1. MgAl(BO3)(CO3) [P2/c]: BSE on r2SCAN linear dichroism of the B K edge 28.50 Mb